DFT results

monoclinic C₂N₄O₄Te₃ (C2/c) / MACE-MPA-0 (machine-learned potential) (remark: doubtful: it includes the strain energy of another functional's geometry) / energy of formation 0.29 eV/atom
trigonal Al₅InP₂As₄ (P3m1), uniaxial strain ∥ [11̄00]: -1% / r2SCAN / volume 22.8 Å³/atom
GaSCl (R3m), on the lattice of AlSCl / rev-vdW-DF2 / shear modulus (Hill average) 16.70 GPa / Young's modulus (Hill average) 42.27 GPa / elastic constant C11 92.91 GPa / elastic constant C12 26.05 GPa / elastic constant C13 8.75 GPa
orthorhombic carbon diselenide (CSe₂) (Cmce), at a pressure of 1 GPa / HSEsol / calculated smallest direct gap 2.740 eV
NaLiZnO2 (P3m1), -3.6% uniaxial strain along [0001], other dimensions held / r2SCAN / hole mass (harmonic mean over directions) 1.085 m_e / energy relative to the unstrained cell 6.051 meV/atom / uniaxial stress, positive in tension -4.977 GPa
tetragonal Ta₂WAl (P4/mmm) / PET-MAD-S 1.6 (machine-learned potential) / bulk modulus 177 GPa
PbTaNO2 (Imma) / PBEsol / volume 13.3 Å³/atom
orthorhombic Co₃Pd₄Ni (Pmm2), uniaxial strain ∥ [010]: -0.5% / HSE12s / net moment 1.15 μB/atom
MgCd2Te3 (Cc), -0.5% uniaxial strain along [010] / r2SCAN / volume 34.7 Å³/atom
trigonal Sc₃UCo₆Ge₂ (P3m1), +3% biaxial (0001) strain at constant perpendicular cell length / r2SCAN / mean distance to the nearest neighbour 2.515 Å / shortest distance from Co to its first shell of neighbours 2.392 Å / longest distance from Co to its first shell of neighbours 3.026 Å
hexagonal MoCu₃Co₂ (P6̄m2) / PBEsol / volume 12.0 Å³/atom
monoclinic Ir₃Co (C2/m), 120-degree spiral spin configuration / vdW-DF2 / net moment 0.00 μB/atom